crystal & symmetry & method & formation energy [eV/atom] \\
\hline
PdCu4Zn4 & I4/mmm & DFT-r2SCAN & -0.2 \\
Ta5Ga2As & Fmmm & DFT-r2SCAN & -0.4 \\
BaRu2Sn2B & P4/mmm & DFT-r2SCAN & -0.4 \\
Na2CaFeO4 & I-4 & r2SCAN+U & -2.0 \\
BaCoGa2 & Cmcm & DFT-r2SCAN & -0.3 \\
Hf4TlInC2 & P-6m2 & DFT-r2SCAN & -0.8 \\
C12H11Cl2N3Zn & P-1 & r2SCAN+rVV10 & -0.2 \\
Cs3Ca2NpSe6 & C2/m & r2SCAN+rVV10 & -1.7 \\
HfCoRh2 & P4/mmm & DFT-r2SCAN & -0.6 \\
C16H18Cl2N4 & P-1 & r2SCAN+rVV10 & -0.1 \\
SrCaCu(PO4)2 & P-1 & DFT-r2SCAN & -2.7 \\
HfZrCu6 & R-3 & DFT-r2SCAN & -0.1 \\
BaAuBi2 & Cmcm & r2SCAN+rVV10 & -0.6 \\
Zr3OsCu & Cmcm & DFT-r2SCAN & -0.3 \\
AcSCl & P21/c & r2SCAN+rVV10 & -2.7 \\
Li2H4TeO6 & C2/c & r2SCAN+rVV10 & -1.4 \\
PaTcIn & C2/m & DFT-r2SCAN & -0.4 \\
Mn3Pd3Pt2 & Cmmm & DFT-r2SCAN & -0.6 \\
SrCo3B2 & P6/mmm & DFT-r2SCAN & -0.1 \\
CdIn2Te3Se & P1 & r2SCAN+rVV10 & -0.5 \\
Fr2ZrTe3O12 & R-3m & DFT-r2SCAN & -1.8 \\
RbLiNpS3 & Cmcm & r2SCAN+rVV10 & -1.8 \\
FeC6O2N6H8 & C2/m & r2SCAN+rVV10 & -0.1 \\
CsCeCrO4 & Imma & r2SCAN+U & -2.5 \\
Fr2MoOF5 & I4mm & r2SCAN+U & -2.8 \\
Al2SiO & I-42d & DFT-r2SCAN & -0.9 \\
Ba3LaTi2O9 & P-3m1 & DFT-r2SCAN & -3.2 \\
MgCu5 & Cmmm & DFT-r2SCAN & 0.0 \\
Cs3Cu2CdBr9 & P-3m1 & r2SCAN+U+rVV10 & -1.2 \\
Ti4Co5Cu & P4/mmm & DFT-r2SCAN & -0.3 \\
Sc4Cu2AgAl & R-3m & DFT-r2SCAN & -0.3 \\
BaZrV2O8 & C2/m & DFT-r2SCAN & -3.1 \\